PET-MAD-S 1.6 (machine-learned potential) run on FrLiHgSe2 (space group I-4m2) finished: lowest optical phonon frequency at Γ (imaginary shown as negative) = 38.38 cm^-1